DFT results

| Formula | Symmetry | Case | Functional | Remark | Result |
|---|---|---|---|---|---|
| CO adsorbed on the clean β-Si₃N₄(0001) surface | - | adsorbed as the whole molecule, 0.67 per square nanometre | r²SCAN+rVV10 | not checked against measurements; the surface is metastable, as it has a lower form | adsorption energy (negative if bound) -2.00 eV |
| O abstraction from O₃* forming O₂* and O* on Rh(111) functionalized with 1.9 acac per nm² | - | 1.57 nm² cell, acac: acetylacetonate | RPBE//rev-vdW-DF2 | the layer rearranges into a higher form than its reference, and a lower one may exist; no saddle, as the path falls straight to the products; a reactant or product has no intact minimum | energy of the highest point on the proposed reaction path with respect to the isolated adsorbed products 2.15 eV; E_max(proposed path) − E(gas-phase reactant) -1.88 eV |
| Cl substituting for Si at the coincidence interface of C54 TiSi2(001) with Ru(0001) | - | area per solute atom 0.79 nm², surface unit cell ratio 1:3, rotation angle 29.9°, Ru strain 2% and 1.4%, axis convention a < b < c | RPBE | the same calculation in r2SCAN missed its lab check; an idealized interface, with no sites tried inside the Ru; a lower, rearranged form isn't counted; the conductor would break within itself first | solute-induced change in the work of separation per solute atom in the Rice-Wang model, solute on the TiSi₂ side after fracture (negative = embrittling) -2.62 eV |
| dissociative electron ionisation of an isolated TiF₄(CO) molecule into TiF₄⁺, neutral CO and 2 outgoing electrons | - | - | PBE0-D3(BJ)//ωB97X-D3(BJ) | not checked against measurements | Eth (thermochemical, 0 K) 14.44 eV |
| adsorbate-free Si(100) with buckled Si-Si dimers in a p(2×2) arrangement | - | Al atom (bonded to 3 Cl, and to Si of the surface) of intact adsorbed AlCl3, areal coverage of 0.85 per square nanometer | HSE06 ΔSCF on r²SCAN+rVV10 geometries | not checked against measurements | Al 2p3/2 core-level shift with respect to Al bound to 3 Cl atoms in gaseous AlCl₃ -2.68 eV |
| the gas-phase reaction Lu(OtBu)3 → Lu(OtBu)2 + OtBu | - | - | PBE0-D3(BJ) | - | reactant Lu-O distance to the leaving group 1.989 angstrom; sum of Wiberg-Mayer bond orders to the leaving ligand 0.92; relaxed force constant of the dissociating bond 322 N/m; Bader charge of the leaving ligand in the reactant -0.74 e; unrelaxed electronic dissociation energy 448 kJ mol⁻¹ |
| zinc-blende AlAs | F-43m | interstitial Mg, charge +2, no free-carrier scattering, 1e20 defects/cm³ | HSE06 (partly with r²SCAN force constants) + T-matrix and Boltzmann transport | the same calculation in r2SCAN missed its lab check on dopants that give free carriers; the defect's scattering is probably a little low | ⟨τph-def⁻¹⟩ at 0.5 THz (IFC perturbation only) 0.0047 ns⁻¹; ⟨τph-def⁻¹⟩ at 1 THz (IFC perturbation only) 0.10 ns⁻¹; ⟨τph-def⁻¹⟩ at 1.5 THz (IFC perturbation only) 0.75 ns⁻¹; ⟨τph-def⁻¹⟩ at 2 THz (IFC perturbation only) 4.1 ns⁻¹; ⟨τph-def⁻¹⟩ at 3 THz (IFC perturbation only) 56 ns⁻¹; ⟨τph-def⁻¹⟩ at 4 THz (IFC perturbation only) 100 ns⁻¹ |
| a single W adatom on Ta(110) with Al in a quarter of its top layer | - | - | r²SCAN+rVV10 | not checked against measurements; the added element's arrangement is assumed | hopping barrier along the easiest diffusion direction 1.502 eV; adatom–substrate atom exchange barrier 1.560 eV |
| the aqueous oxidation of the Ge-H bond of GeH(GeH3)F-H (a cluster model of germanium) by peracetic acid | - | 3 further explicit waters, etchant at 1 mol/L, multistep oxidation | ωB97M-V/C-PCM//B3LYP-D4 | this method missed its lab check; no saddle was found, so a constrained structure stands in for it | ΔG‡(TS1) vs. separated reactants (Ge–O formation, 25 °C) 40.7 kJ mol⁻¹ |
| substitutional C at the Si site near the interface between SiO₂ and the polar faces of 4H-SiC | - | 4H-SiC(0001̄)/SiO₂, C face, interface 2, 1.4 Å inside the SiC, site coordination 4 C | r²SCAN | one site in one model; a metastable level in HSE06; includes a wider rearrangement of the stack; the same calculation in HSE06 missed its lab check | +2/+1 CTL referenced to the 4H-SiC VBM 0.66 eV |
| gaseous i-C4H10 | - | name: isobutane | r²SCAN-D4//ωB97X-D3(BJ) | - | adiabatic IP 9.93 eV |
| alpha-quartz GeO₂ | P3₁21 | substitutional B impurity at the Ge site, charge 0, spin 1/2, about C1 symmetry, nucleus: O with 2 Ge at 1.74 to 1.75 Å, 2.89 Å from the atom with the most spin | HSE06 | - | ¹⁷O HFC principal value Aii (lowest in magnitude) -3.79 MHz; ¹⁷O principal hyperfine coupling constant (middle by magnitude) -3.82 MHz; ¹⁷O A-tensor eigenvalue of largest magnitude -10.1 MHz; core-polarization contribution to the ¹⁷O isotropic hyperfine coupling constant 1.38 MHz |
| single gas-phase pair of neutral Sn and Sb atoms | - | lowest state found, a positive value means Sb is the positive end of the dipole | scalar-relativistic r²SCAN | - | dipole moment at R = 1.4 Å -0.01 D; dipole moment at R = 1.5 Å -0.12 D; dipole moment at R = 1.6 Å -0.24 D; dipole moment at R = 1.8 Å -0.48 D; dipole moment at R = 2 Å -0.72 D; dipole moment at R = 2.2 Å -0.97 D |
| monoclinic ZrO₂ | P2₁/c | substitutional C impurity at the O site, charge -1, spin 1/2, on the O site with 4 Zr at a mean 2.21 Å, about C1 symmetry, nucleus: Zr with 6 O at 2.07 to 2.32 Å and 1 C at 2.19 Å, 2.19 Å from the atom with the most spin | r²SCAN on HSE06 geometries | this charge is never the stable one; the isotropic part lacks core polarization; in a test radical the isotropic part was over 25% off the all-electron value | ⁹¹Zr dipolar hyperfine term T (A∥ = a_iso + 2T) -7.44 MHz |
| the gas-phase dissociative electron attachment e⁻ + InCpCl2 → InCl2⁻ + Cp | - | - | PBE0-D3(BJ)//ωB97X-D3(BJ) | not checked against measurements | Eth (thermochemical, 0 K) -1.08 eV |
| hydroxylated α-Al2O3(0001), with 15.3 bridging OH per nm² | - | reaction O-H* + MoOCl4 → O-MoOCl3* + HCl (first ligand exchange), 1.37 nm² cell | r²SCAN+rVV10 | this method missed its lab check on barriers; a lower path may exist | transition-state energy relative to an intermediate 0.48 eV; ΔE‡ measured from the infinitely separated reactants -0.40 eV; reverse barrier relative to an intermediate state 0.73 eV; overall energy barrier including desorption (largest rise from any state to a later one) 0.92 eV |